First-principles data

Crystal & Space group & System & Method & Remark & Result \\
\hline
GaP & F$\bar{4}$3m & Shockley partial with its Burgers vector at 90° to the dislocation line, Burgers vector 1/6⟨112⟩, line along ⟨110⟩, glide plane (111), core structure: glide set, with the double-period reconstruction, dipole array with cores 19 Å apart & HSE06 on r2SCAN geometries & this method missed its lab check & highest occupied electronic state of the two cores, referenced to the bulk valence band edge (bulk E$_g$ = 2.23 eV) 0.52 eV; lowest unoccupied state above the bulk valence band maximum, over both dislocation cores, for a bulk band gap of 2.23 eV 1.72 eV \\
gaseous SiH2(NMe2) & - & name: (dimethylamido)dihydridosilicon & ωB97M-V//ωB97X-D3(BJ) & - & Si 3p character of the excess-electron orbital in the relaxed anion 68 %; Si 3s character of the excess-electron orbital in the relaxed anion 19 %; H 1s character of the excess-electron orbital in the relaxed anion 8 %; RMS radius of the excess-electron orbital in the relaxed anion 1.8 Å \\
Si(001)-(2×1) surface terminated with hydrogen except at the reaction site & - & gain peak (mostly the symmetric Si-H stretch of SiH3 bonded to Ge) in the infrared difference spectrum (after less before, reacting groups only, field normal to the surface, 20 cm-1 line width) of the step SiH3CH3(g) → SiH3* + CH3* (at the two atoms of one dimer (bare Ge and bare Ge)), 2.4 nm² cell & r2SCAN+rVV10 & the product may have lower forms & ν̃_harm 2199 cm⁻¹ \\
Ru(0001), with a full layer of H in fcc hollows & - & C atom (bonded to H, C and N; one of 2 alike) of intact adsorbed 1,3-dimethylimidazol-2-ylidene, coverage 0.99 per nm² & r2SCAN ΔSCF on r2SCAN+rVV10 geometries & not checked against measurements; at best metastable, as a reacted form is lower; the hole is probably overscreened in this small cell; a charge-transfer final state, so the main line may lie higher & core-level C 1s binding-energy shift (relative to C bonded to H, C and N in gaseous IMe, after adding the adsorbate-free surface's work function) 0.07 eV; final-state (screening) part of the C 1s shift (relative to C bonded to H, C and N in gaseous IMe, after adding the adsorbate-free surface's work function) -1.79 eV \\
SiHMe3 adsorbed on a free sheet of graphene & - & coverage 0.77 per nm², intact & r2SCAN+rVV10 & - & total Bader charge summed over the adsorbate atoms, net of nuclear charge -0.01 e; work function change upon adsorption 0.20 eV \\
c-In$_2$O$_3$ & - & interstitial B (B$_{\mathrm{i}}$), charge +3 & PBEsol & - & interatomic distance r_B–In (2nd nearest In) 2.71 Å; radial B–In force constant k$_r$ (2nd closest neighbouring In atom) 4.6 eV/Å² \\
amorphous InGaZnO_x (In/Ga/Zn molar ratio 1/1/2) & - & O vacancy holding one H (charge 0; as H on metal; the missing O was bonded to 1 In, 1 Ga and 2 Zn; nearest metals In at 2.0 Å, In at 2.0 Å, Zn at 2.1 Å, Ga at 2.6 Å and Zn at 3.3 Å) & LAK on r2SCAN geometries & not checked against measurements; a learned potential made the glass; it may ionize in a larger cell; this form is never the stable one in HSE06 & In, Ga and H hyperfine-induced ESR width (SD of the full spectrum about its centre) 247.0 mT; rms width of the whole ESR spectrum from In, Ga and H hyperfine coupling with the dominant nucleus omitted 140.2 mT; participation ratio P of the spin distribution (~160-atom cell, whole cell = 1) 0.079 \\
SiO$_2$/NiAl(110) interface with a thin melt-quenched SiO$_2$ layer on CsCl-type NiAl & - & layer of 39 atoms per nm², mean of 2 samples, 93 Å² surface cell & LAK + Boltzmann transport & the same calculation in r2SCAN missed its lab check on pure metals; a learned potential made the layer & degree of diffuse electron scattering, 1 - p (0 when purely specular) 0.615; ⟨Δρ·d⟩ per surface, average over current directions, thick film 8.56 μΩ cm nm; resistivity increase due to surface scattering times film thickness, per surface, for thick films carrying current along [001] 6.51 μΩ cm nm; resistivity increase due to surface scattering times film thickness, per surface, for thick films carrying current along [1$\bar{1}$0] 10.61 μΩ cm nm \\